According to GGA-PBEsol, the (001) facet of C54-titanium disilicide (8.6 Å thick film) has a DOS near EF (about ±0.2 eV) of 0.772 states/eV per atom.
According to r²SCAN, an In-for-Si substitution (next to 4 Ni) in CoNi2Si6 (space group #164) (x_In = 16.7%) has a DOS near EF (about ±0.4 eV) of 0.245 states/eV per atom.
At the SevenNet-l3i5+D3(BJ) (machine-learned potential) level, the (11-20) facet of aluminum(III) oxide (Al2O3) (space group #148) (4.8 Å thick film) shows a surface formation energy of 1.76 J/m². When Al2O3 (phase not stated) is measured, the mean surface energy is 0.905 J/m² (face).
At the LDA level, the (001) facet of β-gallium sesquioxide (space group #12) (22.3 Å thick film) shows a mean nearest-neighbour distance of 1.836 angstrom, a film thickness t from the outermost nuclear positions of 21.42 angstrom and a smallest interatomic separation of 1.774 angstrom.
According to GGA-PBE, the (010) facet of Ag2CuSn (space group #11) (7.0 Å thick film) has a mean nearest-neighbour distance of 2.783 angstrom, a film thickness t from the outermost nuclear positions of 5.033 angstrom and a smallest interatomic separation of 2.687 angstrom.
At the LDA level, a (11-20)-oriented film of chromium diboride (CrB2) (~7 Å thick, outermost Cr replaced by Mo) (remark: doubtful) shows an electron work function of 5.43 eV.
According to PET-MAD-S 1.6 (machine-learned potential), neutral antisite Ag on the Sn sublattice in Ag2NiSn (space group #129) (32-atom host supercell, chemical potentials taken from the elemental phases) has an energy of formation of 0.54 eV.
At the r2SCAN+rVV10 level, the (001) surface of CaBi2 (space group Cmcm) (9.1 Å film) (remark: doubtful) shows a DOS near EF (about ±0.2 eV) of 0.484 states/eV per atom.
At the GGA-PBE level, the (100) facet of D023 titanium trialuminide (7.8 Å thick film) shows a surface formation energy of 1.70 J/m².
According to r²SCAN, the (010) surface of Fe2Co (space group Fmmm) (9.9 Å film) has a DOS near EF (about ±0.2 eV) of 0.516 states/eV per atom, an electron spin polarization in an energy window around EF of -54.11 % and a maximum atom-resolved spin moment of 2.950 μ_B.
At the PBE+D3(BJ) level, a freestanding sheet of BiSbI6 (space group #149) (1L) shows an E_vac − E_VBM of 6.20 eV.
According to GGA-PBE, a (110) film of InAs (about 9 Å thick) has an electron affinity of 4.12 eV.